First-principles data

Ru(0001) with 1 ML of H in fcc sites, O atom (bonded to O, and to 2 Ru of the surface) of intact adsorbed O2, 0.99 nm⁻² coverage by r2SCAN+rVV10 (remark: at best metastable, as a reacted form is lower; a bond of the surface opens) => internuclear distance of the oxygen-oxygen bond 1.40 Å, d_min(O_ads–Ru_surf) 2.11 Å, maximum O–Ru bond distance to the substrate 2.12 Å, z coordinate relative to the highest non-hydrogen atom of the slab without adsorbate 1.7 Å
alpha-quartz SiO2 in P3221, interstitial O next to interstitial O, charge -2, C1 symmetry by RPBE at r2SCAN's lattice (remark: further local modes may be missing) => O-O bond distance at the defect site 1.488 Å